Calculated properties

ordered Hf0.5Zr0.5Ge (space group Pmc2_1) | HSE | D(E) averaged from about 0.2 eV below to about 0.2 eV above EF 0.154 states/eV per atom
LaIrSn3 (100) surface (space group I4mm), slab thickness = 7.1 Å | optB88-vdW | D(E) averaged from about 0.2 eV below to about 0.2 eV above EF 0.507 states/eV per atom